Relaxed structures from a DFT study of MoO2Cl2 adsorbed on bare diamond(100), with symmetric dimers (2×1)

They can include metastable forms and reference structures, such as a clean host or a free molecule. Learned potentials proposed many of the starting structures, and made any amorphous part.

A slab (C128Cl2H16MoO2), relaxed in r2SCAN+rVV10 with the first 64 atoms held:
149
Lattice="10.0616 0 0 0 10.0616 0 0 0 28" pbc="T T F"
H 0.001 0.067 5
H 2.516 0.067 5
H 5.032 0.066 5
H 7.547 0.067 5
H 0.001 2.549 5.038
H 2.516 2.549 5.038
H 5.032 2.549 5.038
H 7.547 2.549 5.038
H 0 5.096 5.001
H 2.516 5.096 5.001
H 5.031 5.096 5.001
H 7.546 5.096 5.001
H 0 7.579 5.038
H 2.516 7.579 5.038
H 5.031 7.579 5.038
H 7.546 7.579 5.038
C 0.001 0.481 6.013
C 2.516 0.481 6.013
C 5.032 0.481 6.013
C 7.547 0.481 6.013
C 0.001 2.103 6.038
C 2.516 2.103 6.038
C 5.032 2.103 6.038
C 7.547 2.103 6.038
C 0.001 5.511 6.014
C 2.516 5.511 6.014
C 5.031 5.511 6.014
C 7.547 5.511 6.014
C 0 7.133 6.038
C 2.516 7.133 6.038
C 5.031 7.133 6.038
C 7.547 7.133 6.038
C 1.258 0.115 6.818
C 3.774 0.115 6.818
C 6.289 0.115 6.818
C 8.805 0.115 6.818
C 1.258 5.146 6.818
C 3.774 5.146 6.818
C 6.289 5.146 6.818
C 8.804 5.146 6.818
C 1.258 2.451 6.853
C 3.774 2.451 6.853
C 6.289 2.451 6.853
C 8.805 2.451 6.853
C 1.258 7.481 6.852
C 3.774 7.481 6.853
C 6.289 7.481 6.853
C 8.804 7.481 6.853
C 1.258 3.819 7.641
C 3.774 3.819 7.641
C 6.289 3.819 7.641
C 8.804 3.819 7.641
C 1.258 8.85 7.641
C 3.774 8.85 7.641
C 6.289 8.85 7.641
C 8.804 8.85 7.641
C 1.258 1.255 7.83
C 3.774 1.255 7.829
C 6.289 1.255 7.83
C 8.805 1.255 7.829
C 1.258 6.286 7.829
C 3.774 6.286 7.83
C 6.289 6.286 7.83
C 8.804 6.286 7.83
C 2.512 3.819 8.572
C 5.035 3.819 8.572
C 7.548 3.817 8.568
C 10.06 3.817 8.568
C 0.002 8.848 8.559
C 7.545 8.849 8.56
C 2.517 8.851 8.564
C 5.03 8.851 8.564
C 0.001 1.255 8.681
C 2.513 1.26 8.687
C 5.034 1.26 8.687
C 7.547 1.255 8.68
C 0.003 6.289 8.676
C 2.516 6.287 8.682
C 5.031 6.287 8.682
C 7.544 6.289 8.676
C 7.554 2.557 9.449
C 10.055 2.558 9.449
C 0.002 7.594 9.433
C 2.517 7.595 9.437
C 5.03 7.595 9.437
C 7.545 7.594 9.433
C 2.506 2.566 9.457
C 5.042 2.566 9.457
C 0.002 0.005 9.586
C 2.517 0.012 9.597
C 5.031 0.012 9.597
C 7.545 0.005 9.586
C 0.002 5.048 9.588
C 2.515 5.044 9.603
C 5.033 5.044 9.604
C 7.545 5.048 9.588
C 8.804 2.543 10.298
C 1.227 2.566 10.307
C 3.774 2.568 10.284
C 6.32 2.566 10.307
C 1.259 7.597 10.272
C 3.774 7.596 10.274
C 6.288 7.597 10.272
C 8.804 7.595 10.267
C 1.258 0.009 10.531
C 3.774 0.013 10.542
C 6.289 0.009 10.531
C 1.254 5.048 10.543
C 3.774 5.044 10.546
C 6.293 5.048 10.543
C 8.804 5.049 10.505
C 8.805 10.059 10.514
C 8.804 1.339 11.292
C 1.25 1.372 11.313
C 3.774 1.377 11.328
C 6.297 1.373 11.313
C 8.805 3.723 11.287
C 1.257 6.41 11.325
C 3.774 6.409 11.329
C 6.29 6.41 11.325
C 8.804 6.406 11.315
C 1.257 8.738 11.349
C 6.29 8.739 11.349
C 8.804 8.734 11.338
C 1.23 3.722 11.378
C 3.774 3.709 11.358
C 6.317 3.722 11.378
C 3.774 8.739 11.352
C 2.507 1.849 12.004
C 5.041 1.849 12.003
C 2.504 3.224 12.028
C 5.043 3.224 12.028
C 2.514 6.881 12.01
C 5.033 6.881 12.01
C 7.55 6.882 11.998
C 10.059 6.882 11.997
C 2.515 8.255 12.023
C 5.033 8.255 12.023
C 7.55 8.257 12.021
C 10.059 8.256 12.021
C 7.551 1.722 12.109
C 10.057 1.722 12.109
C 7.603 3.342 12.109
C 10.007 3.342 12.109
O 0.031 1.414 13.474
O 7.513 1.414 13.473
Mo 8.804 2.806 13.86
Cl 8.818 5.063 14.356
Cl 8.785 2.352 16.066
